Computed values

LAK gives Co3Hf3Ge2Si (P-6) a density of states within about 0.2 eV of the Fermi energy of 0.346 states/eV per atom, a spin polarisation near the Fermi level of -35.74 % and a highest spin magnetic moment among all atomic sites of 1.342 μB.
DFT (r2SCAN) predicts that HfSiO4 (hafnium silicate) (P-6m2) (-1% equibiaxial strain in (10-10)) has a lattice parameter c of 9.317 angstrom, a crystal density of 3.291 g/cm^3, an average distance from each atom to its closest neighbor of 1.690 angstrom, a shortest O–X distance (X in the first shell) of 1.603 angstrom, a distance from oxygen to the furthest atom in its first coordination sphere of 1.926 angstrom and an ε⊥ (normal to the (10-10) plane) of 1.301 %. When unstrained HfSiO4 (zircon type (hafnon), I41/amd) is measured, the density is 6.95 g/cm³ (synthetic).